Computed values

* hafnon (hafnium orthosilicate), N_O, charge -1: r2SCAN meta-GGA (remark: such values missed their lab check) initial-state O 1s BE shift vs. pristine bulk (one atom, 4.2 Å from defect center) -0.52 eV
* In-Ga-Zn oxide (amorphous, 3:1:2 metal atomic ratio), In atom (bonded to 5 O; 3.97 Å from the defect) at an O vacancy holding two H (charge +2; as one H on metal and a hydroxyl; the missing O was bonded to 2 In, 1 Ga and 1 Zn; nearest metals In at 2.0 Å, In at 2.2 Å, Ga at 2.2 Å, Zn at 2.9 Å and Ga at 3.4 Å): LAK on r2SCAN geometries (remark: such values missed their lab check, which had only other elements; a learned potential made the glass) C_Q (e²qQ/h) of ¹¹⁵In -220 MHz
* aminated monoclinic HfO₂(001) with 3.8 × 10¹⁴ cm⁻² bridging NH₂ and 3.8 × 10¹⁴ cm⁻² bridging OH, C atom (in C5H7O2; bonded to 3 H and C; one of 2 alike) of reacted acetylacetone (enol) (split into C5H7O2 (on Hf) and H (on N)), coverage 0.95 per nm²: r2SCAN+rVV10 (remark: the surface is metastable, as it has a lower form; other products may be lower) C–H bond length 1.09 Å, r(C-C) 1.50 Å, vertical offset Δz from the highest non-H atom of the pre-adsorption surface 1.9 Å
* TiN(111), with a full layer of NH in the places of the next N, reaction N-H* + InMe3 → N-InMe2* + CH4 (first ligand exchange), 0.93 nm² cell: RPBE//r2SCAN+rVV10 (remark: r2SCAN+rVV10 missed its lab check on barriers) forward reaction barrier from the adsorbed state 1.02 eV, ETS relative to separated reactants 1.55 eV, Ea,rev (from adsorbed products) 1.84 eV, effective energy barrier including the desorption step (largest climb from any state to any later state) 1.55 eV